Computed values

| crystal | system | theory | remark | (+2/+1) charge transition level above the VBM of amorphous InGaZn₄O₇ [eV] |
|---|---|---|---|---|
| O vacancy with added H near the amorphous HfO₂/amorphous InGaZn₄O₇ interface | z = 1.8 Å into amorphous InGaZn₄O₇, with z = 0 at interface 1 | HISS | one site in one model; a metastable level in HSE06; the glass itself may hold the carrier; the passivant doesn't stay bonded at the defect; includes a wider rearrangement of the stack; the same calculation in HSE06 missed its lab check | 3.12 |
| O vacancy with added H near the amorphous Al₂O₃/amorphous InGaZn₄O₇ interface | z = 0.7 Å into amorphous Al₂O₃, with z = 0 at interface 1 | HSE06 | one site in one model; a metastable level; the passivant doesn't stay bonded at the defect; includes a wider rearrangement of the stack; its depth differs with its charge; this method missed its lab check | 1.16 |